Compound, Space group, System, Functional, Remark, Work function [eV], expt.
TaNiAl2, -, "(110) film, about 8 Å thick (on the ordered crystal's own axes), with Ti for the outermost Al", HSE06 hybrid DFT, -, 4.47, -
WAg, Cmme, "(110) surface, 10.3 Å film", r²SCAN+D3(BJ)-ATM, -, 4.35, -
(110) tetragonal NiAl₄ surface, "I4/mmm, tetragonal", d_slab = 3.9 Å, r2SCAN meta-GGA, -, 4.53, -
(100) tetragonal Fe₂NiAs surface, "I4̄, tetragonal", d_slab = 9.1 Å, DFT (PBEsol), -, 4.45, -
ZrCoSi, Pnma, "(010) surface, 3.8 Å film", DFT (PBEsol), -, 4.19, -
(100) tetragonal LaPtBN surface, "P4/nmm, tetragonal", d_slab = 5.7 Å, r2SCAN meta-GGA, -, 2.92, -
(001) orthorhombic NbW₃Mo₂ surface, "Imma, orthorhombic", d_slab = 9.0 Å, r²SCAN+SOC, -, 4.65, -
monoclinic TaSnS₄, "C2/m, monoclinic", "free-standing 2D crystal, 3L", HSE06+D3(BJ), doubtful, 5.75, -
(112̄0) rhombohedral LaPdCuGa surface, "R3m, rhombohedral", d_slab = 4.3 Å, DFT (PBEsol), -, 3.90, -
(110) orthorhombic Pd₃Te₂ surface, "Cmcm, orthorhombic", d_slab = 14.8 Å, r2SCAN meta-GGA, -, 4.74, -
(001) orthorhombic Zr₂MoGe₆ surface, "C222, orthorhombic", d_slab = 6.9 Å, r²SCAN+SOC, -, 3.62, -
(110) tetragonal germanium telluride surface, "P4/m, tetragonal", d_slab = 13.8 Å, MS2, -, 4.41, "GeTe (R3m): work function 4.8 eV (2e+20 carriers per cm³, p-type, from Al-Al2O3-GeTe junction, tunnelling)"
(112̄0) rhombohedral Zr₃C₂ surface, "R3̄m, rhombohedral", d_slab = 9.9 Å, DFT (PBEsol), -, 3.12, -
(010) monoclinic CaAs₂ surface, "P2₁/m, monoclinic", d_slab = 7.5 Å, HSE06 hybrid DFT, doubtful, 4.09, -
(001) cubic BaAuGa surface, "P2₁3, cubic", d_slab = 10.4 Å, r2SCAN meta-GGA, -, 2.76, -
Ni₃GeSi₂, -, "(001)-cut slab, thickness ≈ 8 Å, indexed as {101} in the underlying tetragonal cell, Co substituted for the outermost Ni", HSE12s, doubtful, 4.23, -
rhombohedral NbV₃Te₈, "R3̄m, rhombohedral", "free-standing 2D crystal, 2L", HSE06+D3(BJ), "doubtful: the cells may differ in a second way, such as a distortion that only some of them made, so their differences needn't come from the stated change", 5.44, -
(100) D022 niobium trialuminide surface, -, d_slab = 3.8 Å, TM, -, 4.21, -
Hf₃TaSe₈, -, "Ta_Hf× (site 2 of 2) in a sheet, supercell size: 36 atoms", r²SCAN+D3(BJ), -, 5.11, -
Nb2IrPd, -, "(110) film, about 8 Å thick, with Ti for the outermost Nb", vdW-DF2, -, 3.85, -
PtSnSe, Pca21, "(100) surface, 12.5 Å film", DFT (PBEsol), -, 4.70, -
(110) cubic IrRhZnAl surface, "F4̄3m, cubic", d_slab = 4.2 Å, r2SCAN meta-GGA, -, 4.88, -
(110) tetragonal Rh₅Pt₃ surface, "P4/mmm, tetragonal", d_slab = 9.6 Å, HSE06 hybrid DFT, -, 5.45, -
(100) tetragonal BaAu₃Ge surface, "I4mm, tetragonal", d_slab = 11.9 Å, DFT (PBEsol), -, 3.82, -
U2BiN2, I4/mmm, "(101) surface, 11.0 Å film", DFT-LDA, -, 2.66, -
(112̄0) trigonal diniobium carbide surface, "P3̄m1, trigonal", d_slab = 4.7 Å, optB88-vdW, -, 3.24, -
(100) tetragonal Au₄InSnSb₂ surface, "I4/mmm, tetragonal", d_slab = 5.6 Å, r2SCAN meta-GGA, -, 4.44, -
TiZnGa, -, "(112̄0)-cut slab, slab thickness of about 8 Å", r²SCAN-L, -, 4.54, -
Ti3Sb, I4/mcm, "(100) surface, 10.4 Å film", DFT (PBEsol), -, 4.18, -
(110) Heusler ScCu₂Ga surface, "Fm3̄m, cubic", d_slab = 10.8 Å, r²SCAN+SOC, -, 3.95, -
(100) orthorhombic NbVN₂ surface, "Imm2, orthorhombic", d_slab = 4.3 Å, r2SCAN meta-GGA, -, 3.85, -
(101) tetragonal BiTeS₂O surface, "P4/nmm, tetragonal", d_slab = 11.3 Å, r2SCAN meta-GGA, -, 4.78, -